Computed values

With r2SCAN, we obtain for Pca2₁ Hf$_{0.5}$Zr$_{0.5}$O$_{2}$ with Lu on 12.5% and Nb on 12.5% of the cation sites (zero external stress, random alloy modelled by one Hf$_{12}$Zr$_{12}$Lu$_{4}$Nb$_{4}$O$_{64}$ SQS) (remark: not checked against measurements) a Hill bulk modulus of 190 GPa and a Hill shear modulus of 104 GPa.
Calculations on the gas-phase DEA reaction ZrF$_{4}$(C$_{2}$H$_{4}$) + e⁻ → ZrF$_{3}$(C$_{2}$H$_{4}$) + F⁻ with PBE0-D3(BJ)//ωB97X-D3(BJ) (remark: not checked against measurements) yield a thermochemical threshold energy at 0 K of 2.49 eV.
With r2SCAN+rVV10, we obtain for an O atom (in C2HO3Ru; bonded to C; one of 2 alike) of the adsorbed product of the step O-Ru(C5H5)(CO)2* + H2O → O-Ru(OH)(CO)2* + CpH (earlier: RuCpEt(CO)2 binds at O-H and loses Et as C2H6) on α-cristobalite SiO2(101) with 4.9 single silanols per nm² (coverage 0.61 per nm²) (remark: the product may have lower forms) a bond length O-C of 1.14 Å and a height above the adsorbate-free surface's top heavy atom of 1.6 Å.
Calculations on a wurtzite ZnO(0001) film sandwiched between O-terminated RuO$_{2}$(101) electrodes under short-circuit conditions (8 cation planes thick, rutile RuO2 strained to fit the film, abrupt single-domain model, at the interface that the polarization points toward) with r2SCAN+rVV10 (remark: not checked against measurements) yield a distance from the film's outermost cations to the electrode's first plane of 1.74 Å, a buckling of the electrode's first plane of 0.18 Å, a Bader charge of the nearer half of the electrode of -3.00 e/nm², a mean Bader charge of the film's outermost O of -1.26 e and a greatest height of the film's O beyond its outermost cations of -0.46 Å.
With HSE06 on r2SCAN geometries, we obtain for an O atom (neighbours Ga at 1.86 Å (which has 4 O), Zn at 1.94 Å (3 O), Zn at 2.05 Å (4 O), Zn at 2.06 Å (4 O); 2.91 Å from the defect) at an O vacancy (charge +1; the missing O was bonded to 2 In and 2 Zn; nearest metals Zn at 1.8 Å, Zn at 1.9 Å, In at 2.2 Å, In at 2.6 Å and Ga at 3.3 Å) in amorphous indium gallium zinc oxide with an atomic ratio of In:Ga:Zn = 2:1:2 (remark: not checked against measurements; a learned potential made the glass; it may ionize in a larger cell; this form is never the stable one in HSE06) an isotropic ¹⁷O hyperfine coupling of -63.6 MHz, a principal ¹⁷O hyperfine value (smallest in size) of -54.7 MHz, a principal ¹⁷O hyperfine value (middle in size) of -55.0 MHz and a principal ¹⁷O hyperfine value (largest in size) of -81.0 MHz.
Calculations on the aqueous-phase transformation of octahedral [SnCl$_{5}$(H$_{2}$O)]⁻ (S = 0) into trigonal bipyramidal [SnCl$_{5}$]⁻ (S = 0) (any H2O consumed or released counted as liquid water) with ωB97M-V/SMD//B3LYP-D4 with no outer waters (remark: not checked against measurements) yield a standard Gibbs energy change at 25 °C of 19.0 kJ/mol.
Calculations on missing O atom near the interface of amorphous Al$_{2}$O$_{3}$ with amorphous In$_{3}$GaZn$_{2}$O$_{8}$ (1.4 Å into the amorphous Al2O3 from interface 2, total charge +1, reaction: H in the O vacancy → the vacancy + H on a nearby anion) with r2SCAN (remark: one path at one site in one model; the products have a lower arrangement; not checked against measurements) yield a reverse barrier of 0.60 eV and a reaction energy (final less initial state) of 1.41 eV.
Calculations on a Co$_{Ga}$ center in hexagonal GaN (charge -1, spin 3/2, about C3v symmetry, nucleus: Ga with 4 N at 1.94 to 1.95 Å, 5.17 Å from the atom with the most spin) with DD-PBE0 on HSE06 geometries yield a quadrupole coupling eQVzz/h of ⁶⁹Ga of -1.81 MHz and a net spin on the atom (in its Voronoi cell) of 0.001 electrons.